Calculated properties

PBEsol+DMFT gives PbMn2O6 (11-20) (P-31m, no. 162) (4.9 Å thick film) (remark: not the ground state) a largest persistent d-electron local moment in the paramagnet of 1.904 μ_B and a largest instantaneous d-electron local moment of 2.384 μ_B.